Relaxed structures from a DFT study of the reaction O-H* + O-Mn(iPr-amd)* → (O)2Mn* + HiPr-amd (later ligand exchange; following O-H* + Mn(iPr-amd)2 → O-Mn(iPr-amd)* + HiPr-amd; the grafted Mn is bonded to one O and one OH of the surface; iPr-amd = N,N'-diisopropylacetamidinato) on amorphous SiO2 with 4.1 OH per nm²

They can include metastable forms and reference structures, such as a clean host or a free molecule. Learned potentials proposed many of the starting structures, and made any amorphous part.

A slab (C8H28MnN2O60Si29, net moment 5 μB), relaxed in r2SCAN+rVV10 with the first 34 atoms held:
128
Lattice="12.0481 0 0 -0.1842 12.0409 0 0 0 27.5" pbc="T T F"
H 6.495 8.504 6
H 1.397 2.37 6.221
H 5.891 4.253 6.189
H 11.44 11.547 6.235
O 0.269 11.591 6.618
O 0.771 2.226 6.933
O 8.161 3.645 7.092
H 10.633 4.226 7.212
Si 6.606 3.958 7.436
Si 6.571 8.685 7.449
Si 0.771 0.764 7.654
O 7.192 10.182 7.743
H 2.94 4.14 7.884
Si 9.444 3.98 8.027
O 5.941 2.668 8.148
O 7.549 7.546 8.092
O 5.076 8.57 8.086
O 2.237 0.405 8.21
O 6.488 5.182 8.481
O 9.145 0.083 8.704
O 11.695 0.874 8.784
O 9.067 5.368 8.81
O 3.884 10.753 8.875
O 9.703 2.679 8.951
Si 7.654 6.183 8.968
Si 7.948 10.878 9
Si 3.326 0.06 9.347
Si 10.2 1.178 9.301
Si 4.285 9.267 9.312
O 8.806 9.659 9.647
O 2.968 8.441 9.835
O 6.863 11.426 10.101
O 5.329 9.28 10.562
O 2.308 11.819 10.685
Si 3.001 4.288 9.332
O 2.969 5.883 9.47
O 4.473 1.168 9.665
Si 5.37 2.522 9.685
O 4.38 3.754 9.984
O 1.799 3.563 10.151
O 7.303 6.438 10.523
Si 2.84 7.021 10.578
O 10.321 1.066 10.902
O 6.497 2.647 10.879
Si 9.222 9.483 11.205
O 1.408 6.803 11.31
O 10.724 9.968 11.468
O 11.719 3.224 11.557
O 4.145 7.021 11.556
Si 1.286 3.285 11.666
O 9.006 7.972 11.701
Si 7.107 11.47 11.707
O 9.037 3.163 11.781
Si 10.435 2.323 11.924
Si 7.65 7.116 11.935
Si 4.953 8.4 11.904
Si 2.022 0.273 12.147
O 7.907 0.857 12.066
Si 7.603 2.434 12.067
O 8.228 10.389 12.097
O 1.959 1.905 12.227
O 0.346 11.77 12.36
O 6.406 8.017 12.487
O 1.655 4.556 12.63
O 5.869 11.231 12.721
Si 1.157 6.106 12.762
O 3.936 9.228 12.843
Si 11.483 10.52 12.781
O 7.947 6.067 13.116
O 0.311 9.265 13.292
O 2.768 11.605 13.276
O 10.681 1.768 13.412
H 3.923 4.978 13.428
O 11.693 6.149 13.359
O 7.284 2.745 13.643
O 1.971 7.116 13.759
O 10.447 11.123 13.891
Si 3.359 10.25 13.959
H 5.481 4.45 14.065
C 4.624 5.103 14.252
H 4.977 6.137 14.253
Si 1.183 8.418 14.37
Si 5.952 11.228 14.373
Si 10.342 0.595 14.465
Si 8.212 6.463 14.677
H 8.032 10.523 14.708
O 8.768 0.703 14.79
H 2.677 3.214 14.795
H 8 4.282 14.818
O 9.697 7.097 14.814
O 6.231 0.694 14.897
Si 11.215 6.56 14.887
O 2.283 9.471 14.9
O 7.133 10.228 14.895
O 4.575 10.624 14.936
Si 7.483 1.722 14.968
H 7.14 8.403 15.169
O 7.137 7.444 15.342
H 4.24 2.604 15.362
O 8.17 5.013 15.438
O 0.125 7.778 15.419
C 3.439 3.319 15.57
C 3.994 4.738 15.595
O 11.292 0.898 15.737
H 3.163 5.43 15.792
O 11.389 5.327 15.912
H 10.683 4.68 15.992
H 4.472 7.598 16.225
O 7.574 2.54 16.293
H 11.309 0.287 16.474
H 2.995 3.061 16.532
N 4.997 4.835 16.637
Mn 6.913 4.142 17.127
C 4.397 7.172 17.228
C 5.252 5.942 17.32
H 3.351 6.914 17.397
H 8.864 6.794 17.894
H 4.687 7.934 17.945
N 6.364 5.848 18.064
H 6.713 7.896 18.326
C 6.917 6.944 18.835
C 8.43 6.777 18.896
H 8.684 5.822 19.365
H 8.891 7.575 19.481
C 6.316 6.994 20.238
H 5.231 7.11 20.195
H 6.53 6.061 20.765
H 6.729 7.823 20.816

A slab (C8H28MnN2O60Si29, net moment 5 μB), relaxed in r2SCAN+rVV10 with the first 34 atoms held:
128
Lattice="12.0481 0 0 -0.1842 12.0409 0 0 0 27.5" pbc="T T F"
H 6.495 8.504 6
H 1.397 2.37 6.221
H 5.891 4.253 6.189
H 11.44 11.547 6.235
O 0.269 11.591 6.618
O 0.771 2.226 6.933
O 8.161 3.645 7.092
H 10.633 4.226 7.212
Si 6.606 3.958 7.436
Si 6.571 8.685 7.449
Si 0.771 0.764 7.654
O 7.192 10.182 7.743
H 2.94 4.14 7.884
Si 9.444 3.98 8.027
O 5.941 2.668 8.148
O 7.549 7.546 8.092
O 5.076 8.57 8.086
O 2.237 0.405 8.21
O 6.488 5.182 8.481
O 9.145 0.083 8.704
O 11.695 0.874 8.784
O 9.067 5.368 8.81
O 3.884 10.753 8.875
O 9.703 2.679 8.951
Si 7.654 6.183 8.968
Si 7.948 10.878 9
Si 3.326 0.06 9.347
Si 10.2 1.178 9.301
Si 4.285 9.267 9.312
O 8.806 9.659 9.647
O 2.968 8.441 9.835
O 6.863 11.426 10.101
O 5.329 9.28 10.562
O 2.308 11.819 10.685
Si 3.013 4.291 9.328
O 3.003 5.887 9.456
O 4.472 1.165 9.661
Si 5.37 2.516 9.678
O 4.382 3.747 9.989
O 1.801 3.584 10.146
O 7.323 6.415 10.537
Si 2.849 7.019 10.565
O 6.511 2.629 10.846
O 10.341 1.079 10.9
Si 9.2 9.474 11.213
O 1.403 6.791 11.268
O 11.713 3.254 11.535
O 10.692 9.983 11.49
O 4.137 7.027 11.562
Si 1.278 3.296 11.652
O 9.005 7.96 11.71
Si 7.107 11.485 11.708
O 9.037 3.174 11.78
Si 10.438 2.344 11.914
Si 4.959 8.398 11.906
O 7.963 0.857 12.028
Si 7.606 2.426 12.04
Si 7.658 7.089 11.96
Si 2.011 0.276 12.141
O 8.185 10.361 12.103
O 1.939 1.91 12.213
O 0.337 11.771 12.361
O 6.406 7.999 12.483
O 1.645 4.563 12.629
Si 1.153 6.119 12.726
O 5.866 11.323 12.737
Si 11.45 10.545 12.799
O 3.965 9.246 12.851
O 7.946 6.074 13.18
H 3.998 4.906 13.257
O 11.687 6.163 13.317
O 0.261 9.286 13.332
O 2.759 11.612 13.272
O 10.713 1.802 13.403
O 7.198 2.727 13.578
O 1.962 7.139 13.715
O 10.415 11.177 13.893
Si 3.364 10.264 13.957
H 5.522 4.518 14.061
C 4.587 5.076 14.157
H 4.83 6.14 14.216
Si 1.173 8.425 14.363
Si 5.943 11.296 14.39
Si 10.324 0.654 14.465
H 2.746 3.013 14.478
Si 8.192 6.522 14.737
H 8.027 10.558 14.655
O 8.752 0.793 14.78
Si 11.198 6.554 14.844
O 9.7 7.126 14.817
Si 7.457 1.807 14.943
O 2.286 9.47 14.885
O 7.13 10.289 14.887
O 4.568 10.671 14.939
O 6.226 0.742 14.971
H 7.124 8.5 15.121
H 4.292 2.519 15.177
C 3.422 3.165 15.32
O 7.125 7.55 15.339
C 3.856 4.622 15.419
O 0.143 7.735 15.413
H 8.508 4.383 15.45
H 2.954 5.242 15.543
O 11.266 0.944 15.749
O 8.056 5.206 15.684
H 11.933 4.637 15.801
O 11.186 5.239 15.787
O 7.587 2.691 16.228
H 2.921 2.848 16.237
H 4.655 7.831 16.423
H 11.079 0.497 16.576
N 4.734 4.761 16.56
H 3.154 6.914 16.582
Mn 6.671 4.174 17.094
C 4.107 7.131 17.059
C 4.925 5.887 17.24
H 8.412 6.93 18.027
H 3.92 7.627 18.01
N 5.974 5.82 18.068
H 6.168 7.886 18.361
C 6.418 6.945 18.87
C 7.934 6.882 19.006
H 8.227 5.944 19.486
H 8.307 7.707 19.616
C 5.749 6.935 20.244
H 4.662 6.97 20.156
H 6.011 6.017 20.775
H 6.073 7.788 20.846

A slab (C8H28MnN2O60Si29, net moment 5 μB), relaxed in r2SCAN+rVV10 with the first 34 atoms held:
128
Lattice="12.0481 0 0 -0.1842 12.0409 0 0 0 27.5" pbc="T T F"
H 6.495 8.504 6
H 1.397 2.37 6.221
H 5.891 4.253 6.189
H 11.44 11.547 6.236
O 0.269 11.59 6.618
O 0.771 2.226 6.933
O 8.161 3.645 7.092
H 10.634 4.226 7.212
Si 6.606 3.958 7.436
Si 6.571 8.685 7.449
Si 0.771 0.764 7.654
O 7.192 10.182 7.744
H 2.94 4.14 7.884
Si 9.444 3.98 8.027
O 5.941 2.668 8.148
O 7.549 7.546 8.092
O 5.076 8.57 8.086
O 2.237 0.405 8.21
O 6.488 5.182 8.481
O 9.145 0.083 8.704
O 11.695 0.874 8.784
O 9.067 5.368 8.81
O 3.884 10.753 8.875
O 9.703 2.679 8.951
Si 7.654 6.183 8.968
Si 7.948 10.878 9
Si 3.326 0.06 9.346
Si 10.2 1.178 9.301
Si 4.285 9.267 9.312
O 8.806 9.659 9.647
O 2.968 8.441 9.835
O 6.863 11.426 10.101
O 5.329 9.28 10.562
O 2.308 11.819 10.685
Si 3.013 4.296 9.329
O 3.001 5.89 9.472
O 4.47 1.166 9.662
Si 5.364 2.518 9.669
O 4.383 3.751 9.987
O 1.806 3.579 10.144
O 7.331 6.419 10.537
Si 2.841 7.024 10.579
O 6.526 2.636 10.809
O 10.36 1.092 10.9
Si 9.188 9.478 11.219
O 1.396 6.801 11.285
O 11.733 3.272 11.544
O 10.677 10 11.494
O 4.123 7.036 11.588
O 9.054 3.195 11.749
Si 1.3 3.31 11.66
O 9.003 7.966 11.728
Si 7.11 11.506 11.706
Si 10.454 2.365 11.903
Si 4.963 8.402 11.912
O 7.989 0.874 11.994
Si 7.624 2.444 11.991
Si 7.663 7.078 11.969
Si 2.007 0.287 12.136
O 8.168 10.365 12.106
O 1.958 1.92 12.219
O 0.323 11.805 12.343
O 6.408 7.99 12.483
O 1.683 4.576 12.626
Si 1.158 6.118 12.744
O 5.869 11.392 12.743
Si 11.451 10.57 12.788
O 3.995 9.269 12.869
O 7.945 6.045 13.172
O 11.692 6.142 13.34
O 0.289 9.326 13.309
O 2.74 11.614 13.27
O 10.707 1.834 13.401
O 7.179 2.752 13.513
O 1.955 7.155 13.727
H 4.341 4.765 13.9
O 10.42 11.198 13.893
Si 3.365 10.28 13.964
H 3.525 3.207 14.13
Si 1.168 8.448 14.355
Si 5.932 11.359 14.396
Si 10.32 0.677 14.452
C 4.092 3.991 14.631
O 8.74 0.819 14.747
H 8.012 10.625 14.678
Si 8.169 6.423 14.754
Si 7.463 1.857 14.867
Si 11.247 6.52 14.886
O 9.702 6.94 14.885
O 2.291 9.479 14.893
O 7.114 10.339 14.885
O 4.556 10.734 14.943
O 6.235 0.802 14.995
H 5.025 3.558 14.999
H 7.126 8.565 15.005
O 7.15 7.619 15.246
H 2.415 5.069 15.425
O 0.103 7.795 15.391
O 11.239 0.981 15.75
C 3.319 4.573 15.806
O 7.742 5.291 15.782
H 11.057 4.509 15.903
O 11.59 5.308 15.902
H 7.696 3.781 15.986
O 7.621 2.79 16.139
H 2.236 2.748 16.256
H 11.145 0.437 16.533
N 4.185 5.537 16.458
Mn 6.15 6.172 16.655
C 2.89 3.461 16.764
H 3.771 2.927 17.129
H 1.672 6.092 17.146
C 3.79 6.467 17.322
H 2.108 7.779 17.436
H 5.549 9.696 17.379
H 2.351 3.863 17.624
C 2.36 6.744 17.675
N 4.812 7.162 17.835
C 5.685 9.345 18.402
H 6.694 8.928 18.488
H 3.656 8.721 18.626
H 2.206 6.62 18.749
C 4.653 8.278 18.747
H 5.611 10.199 19.077
C 4.803 7.817 20.196
H 5.795 7.385 20.346
H 4.064 7.053 20.444
H 4.682 8.652 20.889

A slab (C8H28MnN2O60Si29, net moment 5 μB), relaxed in r2SCAN+rVV10 with the first 34 atoms held:
128
Lattice="12.0481 0 0 -0.1842 12.0409 0 0 0 27.5" pbc="T T F"
H 6.495 8.504 6
H 1.397 2.37 6.221
H 5.891 4.253 6.189
H 11.44 11.547 6.235
O 0.269 11.591 6.618
O 0.771 2.226 6.933
O 8.161 3.645 7.092
H 10.633 4.226 7.212
Si 6.606 3.958 7.436
Si 6.571 8.685 7.449
Si 0.771 0.764 7.654
O 7.192 10.182 7.743
H 2.94 4.14 7.884
Si 9.444 3.98 8.027
O 5.941 2.668 8.148
O 7.549 7.546 8.092
O 5.076 8.57 8.086
O 2.237 0.405 8.21
O 6.488 5.182 8.481
O 9.145 0.083 8.704
O 11.695 0.874 8.784
O 9.067 5.368 8.81
O 3.884 10.753 8.875
O 9.703 2.679 8.951
Si 7.654 6.183 8.968
Si 7.948 10.878 9
Si 3.326 0.06 9.347
Si 10.2 1.178 9.301
Si 4.285 9.267 9.312
O 8.806 9.659 9.647
O 2.968 8.441 9.835
O 6.863 11.426 10.101
O 5.329 9.28 10.562
O 2.308 11.819 10.685
Si 3.015 4.288 9.327
O 3.01 5.885 9.454
O 4.472 1.165 9.661
Si 5.372 2.515 9.679
O 4.383 3.746 9.989
O 1.802 3.58 10.142
O 7.321 6.411 10.538
Si 2.846 7.017 10.56
O 6.512 2.63 10.846
O 10.339 1.08 10.901
O 1.388 6.792 11.242
Si 9.197 9.477 11.214
O 11.713 3.253 11.532
O 10.689 9.984 11.499
Si 1.278 3.297 11.65
O 4.124 7.025 11.572
O 9 7.962 11.707
Si 7.105 11.49 11.707
O 9.035 3.176 11.776
Si 10.435 2.347 11.913
Si 4.954 8.397 11.905
O 7.955 0.862 12.034
Si 7.602 2.434 12.047
Si 7.655 7.089 11.959
Si 2.009 0.279 12.141
O 8.182 10.365 12.103
O 1.942 1.914 12.217
O 0.334 11.776 12.36
O 6.4 7.993 12.482
O 1.642 4.576 12.613
Si 1.144 6.129 12.703
O 5.859 11.318 12.727
O 3.961 9.25 12.846
Si 11.44 10.559 12.806
O 7.949 6.083 13.187
O 11.683 6.171 13.309
O 2.754 11.613 13.273
O 10.711 1.812 13.404
O 0.248 9.301 13.354
H 3.862 4.879 13.486
O 7.191 2.748 13.579
O 1.957 7.16 13.676
O 10.403 11.194 13.895
H 5.517 5.162 14.032
Si 3.368 10.268 13.955
C 4.548 4.753 14.321
Si 1.182 8.433 14.356
Si 5.939 11.309 14.38
Si 10.307 0.671 14.468
H 4.677 3.681 14.499
Si 8.221 6.568 14.727
H 8.023 10.569 14.661
O 8.737 0.815 14.779
Si 11.186 6.603 14.815
O 9.711 7.23 14.756
O 6.207 0.759 14.941
Si 7.437 1.83 14.946
O 2.296 9.468 14.887
O 7.123 10.3 14.883
O 4.569 10.674 14.936
H 7.081 8.502 15.078
H 1.972 4.855 15.203
O 7.11 7.556 15.312
H 3.883 6.496 15.368
O 0.169 7.724 15.416
C 4.034 5.43 15.585
O 8.234 5.263 15.707
O 11.244 0.958 15.759
H 9.081 4.795 15.761
O 11.069 5.285 15.767
H 11.831 4.711 15.882
C 2.697 4.82 16.022
O 7.534 2.653 16.269
H 2.847 3.772 16.294
H 11.033 0.521 16.585
N 5.029 5.252 16.617
H 4.911 8.117 16.838
H 2.284 5.343 16.888
Mn 6.794 4.246 17.046
C 5.31 6.155 17.551
H 3.513 7.328 17.558
C 4.59 7.466 17.656
H 7.342 8.306 18.011
H 8.666 7.154 18.179
N 6.326 5.783 18.336
H 4.796 7.974 18.594
C 7.867 7.667 18.722
C 6.924 6.636 19.344
H 8.322 8.296 19.491
H 8.461 5.203 19.826
H 6.138 7.172 19.895
C 7.668 5.757 20.339
H 6.992 5.033 20.797
H 8.128 6.356 21.126

A slab (C8H28MnN2O60Si29, net moment 5 μB), relaxed in r2SCAN+rVV10 with the first 34 atoms held:
128
Lattice="12.0481 0 0 -0.1842 12.0409 0 0 0 27.5" pbc="T T F"
H 6.495 8.504 6
H 1.397 2.37 6.221
H 5.891 4.253 6.189
H 11.44 11.547 6.235
O 0.269 11.591 6.618
O 0.771 2.226 6.933
O 8.161 3.645 7.092
H 10.633 4.226 7.212
Si 6.606 3.958 7.436
Si 6.571 8.685 7.449
Si 0.771 0.764 7.654
O 7.192 10.182 7.743
H 2.94 4.14 7.884
Si 9.444 3.98 8.027
O 5.941 2.668 8.148
O 7.549 7.546 8.092
O 5.076 8.57 8.086
O 2.237 0.405 8.21
O 6.488 5.182 8.481
O 9.145 0.083 8.704
O 11.695 0.874 8.784
O 9.067 5.368 8.81
O 3.884 10.753 8.875
O 9.703 2.679 8.951
Si 7.654 6.183 8.968
Si 7.948 10.878 9
Si 3.326 0.06 9.347
Si 10.2 1.178 9.301
Si 4.285 9.267 9.312
O 8.806 9.659 9.647
O 2.968 8.441 9.835
O 6.863 11.426 10.101
O 5.329 9.28 10.562
O 2.308 11.819 10.685
Si 3.015 4.288 9.327
O 3.011 5.885 9.453
O 4.472 1.165 9.661
Si 5.371 2.515 9.679
O 4.383 3.746 9.988
O 1.802 3.581 10.143
O 7.322 6.411 10.538
Si 2.847 7.017 10.56
O 6.512 2.631 10.845
O 10.339 1.08 10.901
O 1.39 6.789 11.242
Si 9.198 9.478 11.214
O 11.714 3.254 11.533
O 10.689 9.985 11.5
O 4.126 7.024 11.57
Si 1.279 3.297 11.651
O 9 7.962 11.707
Si 7.105 11.49 11.707
O 9.034 3.176 11.777
Si 10.435 2.348 11.913
Si 4.954 8.397 11.905
O 7.954 0.862 12.036
Si 7.601 2.435 12.048
Si 7.655 7.09 11.959
Si 2.009 0.278 12.141
O 8.183 10.365 12.102
O 1.942 1.913 12.216
O 0.335 11.775 12.363
O 6.4 7.993 12.482
O 1.645 4.574 12.616
Si 1.147 6.128 12.704
O 5.859 11.313 12.726
O 3.961 9.249 12.845
Si 11.439 10.559 12.808
O 7.951 6.084 13.187
O 11.686 6.168 13.312
O 2.755 11.613 13.273
O 10.712 1.813 13.404
O 0.245 9.301 13.358
H 3.856 4.913 13.509
O 7.189 2.751 13.578
O 1.958 7.161 13.675
O 10.401 11.196 13.895
H 5.517 5.194 14.04
Si 3.369 10.268 13.955
C 4.55 4.785 14.337
Si 1.182 8.434 14.358
Si 5.939 11.308 14.379
Si 10.305 0.673 14.469
H 4.681 3.712 14.512
Si 8.224 6.569 14.727
H 8.025 10.569 14.66
O 8.736 0.821 14.781
Si 11.188 6.602 14.817
O 9.714 7.229 14.758
O 6.205 0.759 14.937
Si 7.434 1.832 14.945
O 2.296 9.469 14.887
O 7.125 10.304 14.887
O 4.571 10.671 14.936
H 7.085 8.504 15.078
H 1.981 4.899 15.241
O 7.114 7.558 15.312
H 3.899 6.528 15.394
O 0.172 7.722 15.418
C 4.048 5.46 15.607
O 8.238 5.262 15.705
O 11.243 0.959 15.759
H 9.088 4.799 15.761
O 11.069 5.284 15.769
H 11.829 4.706 15.882
C 2.713 4.854 16.053
O 7.525 2.653 16.27
H 2.86 3.804 16.317
H 11.027 0.528 16.588
N 5.05 5.275 16.631
H 2.31 5.374 16.926
H 4.954 8.141 16.859
Mn 6.807 4.25 17.055
C 5.344 6.174 17.564
H 3.555 7.358 17.584
C 4.634 7.49 17.676
H 7.387 8.31 18.011
H 8.709 7.154 18.166
N 6.361 5.792 18.343
H 4.848 7.993 18.616
C 7.916 7.669 18.717
C 6.975 6.64 19.345
H 8.379 8.296 19.483
H 8.511 5.2 19.807
H 6.198 7.178 19.907
C 7.726 5.754 20.33
H 7.053 5.033 20.794
H 8.198 6.35 21.113

A slab (H10MnO60Si29, net moment 5 μB), relaxed in r2SCAN+rVV10 with the first 34 atoms held:
100
Lattice="12.0481 0 0 -0.1842 12.0409 0 0 0 27.5" pbc="T T F"
H 6.495 8.504 6
H 1.397 2.37 6.221
H 5.891 4.253 6.189
H 11.44 11.547 6.235
O 0.269 11.591 6.618
O 0.771 2.226 6.933
O 8.161 3.645 7.092
H 10.633 4.226 7.212
Si 6.606 3.958 7.436
Si 6.571 8.685 7.449
Si 0.771 0.764 7.654
O 7.192 10.182 7.743
H 2.94 4.14 7.884
Si 9.444 3.98 8.027
O 5.941 2.668 8.148
O 7.549 7.546 8.092
O 5.076 8.57 8.086
O 2.237 0.405 8.21
O 6.488 5.182 8.481
O 9.145 0.083 8.704
O 11.695 0.874 8.784
O 9.067 5.368 8.81
O 3.884 10.753 8.875
O 9.703 2.679 8.951
Si 7.654 6.183 8.968
Si 7.948 10.878 9
Si 3.326 0.06 9.347
Si 10.2 1.178 9.301
Si 4.285 9.267 9.312
O 8.806 9.659 9.647
O 2.968 8.441 9.835
O 6.863 11.426 10.101
O 5.329 9.28 10.562
O 2.308 11.819 10.685
Si 3.005 4.291 9.331
O 3.003 5.888 9.453
O 4.471 1.163 9.659
Si 5.365 2.515 9.674
O 4.374 3.743 9.988
O 1.791 3.601 10.162
O 7.309 6.462 10.517
Si 2.862 7.018 10.566
O 6.51 2.621 10.836
O 10.327 1.093 10.906
Si 9.213 9.484 11.208
O 1.42 6.791 11.282
O 10.696 10.018 11.479
O 11.711 3.263 11.569
O 4.153 7.014 11.56
Si 1.281 3.304 11.674
O 9.018 7.974 11.72
Si 7.093 11.469 11.706
O 9.008 3.157 11.817
Si 10.426 2.351 11.935
Si 7.669 7.099 11.948
Si 4.969 8.393 11.91
Si 2.022 0.282 12.146
O 7.91 0.846 12.085
Si 7.568 2.423 12.061
O 8.198 10.367 12.101
O 1.953 1.918 12.219
O 0.343 11.793 12.387
O 6.412 7.979 12.508
O 1.674 4.568 12.655
Si 1.179 6.123 12.74
O 5.849 11.211 12.699
O 3.93 9.223 12.827
Si 11.426 10.586 12.805
O 8.008 5.98 13.042
O 11.712 6.16 13.341
O 0.223 9.311 13.335
O 2.784 11.619 13.264
O 10.711 1.809 13.42
O 7.073 2.737 13.575
O 1.953 7.164 13.736
Si 3.374 10.259 13.943
O 10.359 11.212 13.877
H 7.956 10.169 14.277
Si 1.163 8.468 14.352
Si 5.97 11.182 14.355
Si 10.278 0.682 14.488
Si 8.44 5.972 14.6
O 9.702 6.978 14.846
O 6.185 0.65 14.872
O 8.737 0.956 14.86
Si 7.326 1.784 14.922
O 8.976 4.43 14.931
Si 11.256 6.577 14.864
O 2.265 9.51 14.874
O 7.189 10.253 14.851
O 4.585 10.595 14.93
H 9.858 4.353 15.334
O 0.13 7.8 15.421
O 7.22 6.177 15.605
O 11.248 0.915 15.767
O 11.384 5.279 15.856
H 0.196 4.882 16.011
O 7.132 2.598 16.273
Mn 7.08 4.432 16.287
H 11.176 0.311 16.507

A slab (H10MnO60Si29, net moment 5 μB), relaxed in r2SCAN+rVV10 with the first 34 atoms held:
100
Lattice="12.0481 0 0 -0.1842 12.0409 0 0 0 27.5" pbc="T T F"
H 6.495 8.504 6
H 1.397 2.37 6.221
H 5.891 4.253 6.189
H 11.44 11.547 6.235
O 0.269 11.591 6.618
O 0.771 2.226 6.933
O 8.161 3.645 7.092
H 10.633 4.226 7.212
Si 6.606 3.958 7.436
Si 6.571 8.685 7.449
Si 0.771 0.764 7.654
O 7.192 10.182 7.743
H 2.94 4.14 7.884
Si 9.444 3.98 8.027
O 5.941 2.668 8.148
O 7.549 7.546 8.092
O 5.076 8.57 8.086
O 2.237 0.405 8.21
O 6.488 5.182 8.481
O 9.145 0.083 8.704
O 11.695 0.874 8.784
O 9.067 5.368 8.81
O 3.884 10.753 8.875
O 9.703 2.679 8.951
Si 7.654 6.183 8.968
Si 7.948 10.878 9
Si 3.326 0.06 9.347
Si 10.2 1.178 9.301
Si 4.285 9.267 9.312
O 8.806 9.659 9.647
O 2.968 8.441 9.835
O 6.863 11.426 10.101
O 5.329 9.28 10.562
O 2.308 11.819 10.685
Si 3.006 4.293 9.33
O 2.997 5.888 9.47
O 4.473 1.168 9.667
Si 5.368 2.523 9.676
O 4.375 3.749 9.984
O 1.8 3.581 10.159
O 7.324 6.41 10.538
Si 2.852 7.023 10.578
O 6.514 2.679 10.835
O 10.381 1.094 10.898
Si 9.19 9.469 11.216
O 1.412 6.788 11.296
O 10.697 9.945 11.487
O 11.732 3.272 11.586
O 4.128 7.04 11.589
Si 1.299 3.293 11.672
O 8.996 7.957 11.708
Si 7.123 11.516 11.707
O 9.066 3.199 11.789
O 8.004 0.895 11.902
Si 10.455 2.348 11.92
Si 4.965 8.409 11.914
Si 7.625 2.45 12.006
Si 7.651 7.08 11.971
Si 2.006 0.267 12.137
O 8.196 10.385 12.107
O 1.938 1.898 12.229
O 0.339 11.737 12.32
O 6.415 8.023 12.466
O 1.694 4.549 12.655
Si 1.182 6.095 12.744
Si 11.5 10.483 12.771
O 5.9 11.436 12.773
O 3.995 9.277 12.868
O 7.909 6.085 13.201
O 11.701 6.126 13.323
O 0.326 9.223 13.285
O 2.73 11.604 13.281
O 10.718 1.774 13.411
O 7.217 2.683 13.556
O 1.988 7.09 13.755
O 10.528 11.099 13.925
Si 3.366 10.277 13.972
Si 10.306 0.565 14.402
Si 1.208 8.392 14.368
Si 5.928 11.373 14.43
O 8.7 0.571 14.505
O 9.667 7.242 14.719
H 7.977 10.62 14.7
Si 8.123 6.598 14.768
Si 11.122 6.628 14.771
Si 7.569 1.734 14.866
O 2.3 9.452 14.897
O 7.082 10.332 14.916
H 7.066 8.637 15.009
O 4.537 10.763 14.951
O 6.254 0.802 15.076
O 7.066 7.694 15.244
O 0.136 7.707 15.399
O 11.054 5.239 15.741
O 11.055 0.96 15.79
O 8.113 5.393 15.772
H 11.912 4.818 15.869
O 8.118 2.509 16.121
Mn 9.286 3.978 16.08
H 10.903 0.407 16.558

A slab (H10MnO60Si29, net moment 5 μB), relaxed in r2SCAN+rVV10 with the first 34 atoms held:
100
Lattice="12.0481 0 0 -0.1842 12.0409 0 0 0 27.5" pbc="T T F"
H 6.495 8.504 6
H 1.397 2.37 6.221
H 5.891 4.253 6.189
H 11.44 11.547 6.236
O 0.269 11.59 6.618
O 0.771 2.226 6.933
O 8.161 3.645 7.092
H 10.634 4.226 7.212
Si 6.606 3.958 7.436
Si 6.571 8.685 7.449
Si 0.771 0.764 7.654
O 7.192 10.182 7.744
H 2.94 4.14 7.884
Si 9.444 3.98 8.027
O 5.941 2.668 8.148
O 7.549 7.546 8.092
O 5.076 8.57 8.086
O 2.237 0.405 8.21
O 6.488 5.182 8.481
O 9.145 0.083 8.704
O 11.695 0.874 8.784
O 9.067 5.368 8.81
O 3.884 10.753 8.875
O 9.703 2.679 8.951
Si 7.654 6.183 8.968
Si 7.948 10.878 9
Si 3.326 0.06 9.346
Si 10.2 1.178 9.301
Si 4.285 9.267 9.312
O 8.806 9.659 9.647
O 2.968 8.441 9.835
O 6.863 11.426 10.101
O 5.329 9.28 10.562
O 2.308 11.819 10.685
Si 3.003 4.293 9.331
O 3.003 5.888 9.476
O 4.474 1.166 9.665
Si 5.362 2.523 9.669
O 4.374 3.749 9.985
O 1.801 3.568 10.147
O 7.316 6.406 10.537
Si 2.844 7.024 10.583
O 6.522 2.677 10.81
O 10.385 1.103 10.898
Si 9.192 9.477 11.218
O 1.407 6.788 11.293
O 10.694 9.946 11.506
O 11.738 3.282 11.581
O 4.124 7.05 11.594
Si 1.308 3.299 11.67
O 8.989 7.963 11.705
Si 7.124 11.524 11.709
O 9.067 3.21 11.778
O 8.022 0.898 11.892
Si 10.462 2.364 11.911
Si 4.959 8.416 11.918
Si 7.631 2.45 11.973
Si 7.645 7.094 11.953
Si 2 0.266 12.136
O 8.187 10.383 12.109
O 1.935 1.895 12.224
O 0.332 11.736 12.323
O 6.41 8.016 12.476
O 1.724 4.555 12.631
Si 1.182 6.093 12.751
Si 11.507 10.477 12.792
O 5.915 11.475 12.794
O 4.026 9.295 12.891
O 7.918 6.096 13.193
O 11.714 6.13 13.321
O 0.323 9.228 13.324
O 2.719 11.599 13.281
O 10.702 1.795 13.407
O 7.184 2.688 13.513
O 2.009 7.1 13.737
O 10.53 11.11 13.939
Si 3.359 10.281 13.988
Si 10.318 0.579 14.398
Si 1.202 8.363 14.394
O 8.71 0.596 14.523
Si 5.926 11.409 14.452
Si 8.208 6.647 14.712
H 7.959 10.616 14.746
Si 7.594 1.778 14.835
O 9.727 7.184 14.765
Si 11.192 6.471 14.86
O 2.305 9.438 14.905
O 7.057 10.334 14.94
O 4.523 10.814 14.96
O 6.293 0.837 15.111
H 7.062 8.614 15.076
O 7.13 7.664 15.29
O 0.162 7.654 15.424
H 7.346 4.782 15.704
O 11.094 5.133 15.715
O 8.142 5.328 15.7
O 11.055 1.005 15.784
Mn 9.703 3.869 15.926
O 8.173 2.704 15.979
H 11.084 0.379 16.51
